DFT results

Crystal, Symmetry, System, Theory, Remark, Substitutional energy [eV]
monoclinic In5As3S3, Pm, "Zn atom occupying an In lattice site (Zn_In) (next to 4 As), site fraction 1/15", r2SCAN+D3(BJ), doubtful: it includes the strain energy of another functional's geometry, 0.74
cubic AlKFr2Cl6, Fm-3m, "Sr atom occupying a K lattice site (Sr_K), site fraction 1/4", PBEsol, doubtful, 0.85
monoclinic CuAg2, C2/m, "In atom occupying an Ag lattice site (In_Ag) (site 3 of 3), site fraction 1/24", r2SCAN, -, -0.27
Fr2VBr6, Fm-3m, "In substituting for V, 1 in 4", rMS-RPBEl, doubtful: it includes the strain energy of another functional's geometry, 0.33
orthorhombic Hf2O, Pnnm, "Cl atom occupying an O lattice site (Cl_O), site fraction 1/8", LDA, doubtful: it includes the strain energy of another functional's geometry, 5.01
In8N3As5, I-4m2, "Te substituting for As (site 2 of 2), 1 in 10", PBEsol, -, -0.19
Pb3O4, Pbam, "Se substituting for Pb (site 1 of 2), 1 in 12", LDA, doubtful: it includes the strain energy of another functional's geometry, 1.35
orthorhombic PtNi3La2Ge4, C222, "As atom occupying a Ge lattice site (As_Ge) (site 1 of 3), site fraction 1/12", PET-OMAD-S (machine-learned potential), -, -0.26
monoclinic Al3Ga5N6P2, Cm, "Sn atom occupying a P lattice site (Sn_P) (next to 3 Al and 1 Ga), site fraction 1/4", LDA, doubtful: it includes the strain energy of another functional's geometry, 4.04
WCoGe, P31m, "Sn substituting for Ge (9-fold site), 1 in 9", PBEsol, -, 1.46
tetragonal Nb4Ta3Zr, P4/mmm, "Hf atom occupying a Zr lattice site (Hf_Zr), site fraction 1/4", r2SCAN+SOC, doubtful: it includes the strain energy of another functional's geometry, -0.09
tetragonal NiRhP, P4/nmm, "Cu atom occupying a Ni lattice site (Cu_Ni), site fraction 1/8", r2SCAN, doubtful, 1.11
rhombohedral CuYF6, R-3, "Ag atom occupying a Cu lattice site (Ag_Cu), site fraction 1/4", r2SCAN, doubtful, 2.46
monoclinic MoW3Ge2Si6, C2/m, "As atom occupying a Si lattice site (As_Si) (next to 3 Mo, 5 Si and 2 W), site fraction 1/18", PET-OMat-S (machine-learned potential), -, 1.02
trigonal MoSi5C6, P3m1, "Ga atom occupying a Si lattice site (Ga_Si) (site 4 of 5), site fraction 1/20", r2SCAN+SOC, -, 1.88
monoclinic AlVO4 (aluminium vanadate), C2/m, "Sn atom occupying a vanadium lattice site (Sn_V), site fraction 1/6", PBEsol, -, 5.31